Calculated properties

β-SiC, substitutional Fe on the C site, defect charge +1, 1 unpaired spin, Fe shifted off its lattice site, akin to an interstitial-vacancy complex
functional: GGA-PBEsol
remark: from a small supercell, whose images affect the defect strongly; rough, as it relaxed to another structure than r2SCAN's; that move may be an artifact of one k-point
d(Fe–C) for the nearest C atom among the neighbours of Fe and of its original site: 1.98 Å
d(Fe–C) for the 2nd–3rd closest C neighboring Fe or its starting site: 2.03 Å
length of each of the 3 shortest Fe–Si contacts, counting neighbors of Fe and of its unrelaxed position: 2.20 Å
length of the 4th to 5th shortest Fe···Si contacts among Si atoms neighboring Fe or its site before relaxation: 2.36 Å
d(Fe–Si) for the 6th closest Si atom among the neighbours of Fe and of its initial site: 2.36 Å
d(Fe–Si) for the 7th closest Si atom among the neighbours of Fe and of its initial site: 3.73 Å

diamond (C), Fe at an interstitial site, q = +1, spin S = 1/2
functional: GGA-PBEsol
remark: from a small supercell, whose images affect the defect strongly
interatomic distance r between Fe and its 5th–6th closest C atoms: 1.85 Å
k_stretch(Fe–C) for the 5th–6th nearest C: 16.5 eV/Å²
interatomic distance r(Fe–C) to the 7th closest C atom: 1.86 Å
Fe–C stretching force constant for the 7th nearest C atom: 15.1 eV/Å²
interatomic distance r(Fe–C) to the 8th closest C atom: 1.94 Å
Fe–C stretching force constant for the 8th nearest C atom: 14.2 eV/Å²